[LAK ΔSCF on r2SCAN geometries] amorphous multicomponent oxide with In, Ga and Zn cations in a mole ratio of 3:1:1, O atom (neighbours Ga at 1.88 Å (which has 5 O), Ga at 2.06 Å (5 O), Zn at 2.16 Å (5 O), In at 2.16 Å (5 O); 3.84 Å from the defect) at interstitial H (charge -1; as H on metal; nearest metals In at 1.8 Å, In at 2.2 Å, Ga at 2.9 Å, In at 3.0 Å and Zn at 3.7 Å) (remark: not checked against measurements; a learned potential made the glass; usually not the lowest form at this charge; includes a lasting rearrangement of the glass; without the cell's charged background, about 0.2 eV higher per unit of positive charge): O 1s core-level binding energy shift relative to the O average in the defect-free film = -0.04 eV
[r2SCAN ΔSCF] amorphous InGaZnO4 with a low mass density of 5.53 g cm⁻³, O atom (of a hydroxyl; neighbours Zn at 1.99 Å (which has 4 O), Zn at 2.05 Å (4 O), In at 2.50 Å (4 O); H at 0.974 Å; 0.97 Å from the defect) at interstitial H (charge -1; as a hydroxyl; nearest metals Zn at 2.5 Å, Zn at 2.5 Å, In at 2.6 Å, Ga at 2.7 Å and Ga at 2.9 Å) (remark: a learned potential made the glass; metals trap two of the electrons, and in HSE06 such forms are almost never as stable as charge +1; without the cell's charged background, about 0.2 eV higher per unit of positive charge): O 1s core-level binding energy shift relative to the O average in the defect-free film = 0.39 eV